1. AlInCu2O4 [P-3m1]: DFT-r2SCAN wavenumber of the lowest-lying optical phonon at the Brillouin zone centre (negative if imaginary) 52.34 1/cm
2. Al2In2SbAs3 [R3m]: PET-OMAD-S (machine-learned potential) (remark: without LO-TO splitting) highest Γ-point phonon frequency 351 1/cm
3. HgZnSTe [R3m]: DFT-r2SCAN V/N 27 Å³ per atom
4. Cu5Ni2 [R-3m], -2.4% biaxial strain in the (0001) plane: DFT (LDA) lattice parameter a 2.405 Å, lattice constant c 43.20 Å, mass per unit volume 10.02 g/cm3, nearest-neighbor distance averaged over all atoms 2.405 Å, d_min(Cu–first shell) 2.405 Å, largest Cu–ligand distance in the first coordination shell 2.509 Å
5. SnGe2N4 [Imma], +2% biaxial strain in the (001) plane: DFT-PBEsol largest N–ligand distance in the first coordination shell 2.153 Å, (001) out-of-plane strain -1.662 %
6. MnV2RuO6 [R3]: DFT-HSE06 (remark: doubtful) highest spin moment of any atom 4.143 Bohr magnetons
7. Cr2OSeCl2 [Pmm2], on the lattice of Cr2OSeBr2: rev-vdW-DF2 nearest-neighbor distance averaged over all atoms 2.263 Å, mean distance between the chlorine site and the 2 closest atoms 2.385 Å
8. YSc3Al2N6 [P-3m1]: DFT-r2SCAN energy measured from that of the P3m1 ordering with an unlike-pair fraction of 17% 3.099 meV per atom
9. B2NP [Pmm2]: GFN1-xTB (tight binding) (remark: doubtful) harmonic mean of the directional hole effective masses 0.499 m_0
10. Bi2S3, freestanding sheet: PBEsol+D3 average in-plane Young's modulus Y_2D 68.81 N/m
11. BiLiSe2 [R-3m]: DFT-r2SCAN V/N 24 Å³ per atom
12. WSnO5 [I4mm], at 10 GPa: vdW-DF-cx V/N 17 Å³ per atom